Calculations on Na2AuClBr2 (P3m1) with PET-MAD-S 1.6 (machine-learned potential) (remark: without LO-TO splitting) yield a highest-frequency Γ mode without LO–TO splitting of 209 cm^-1.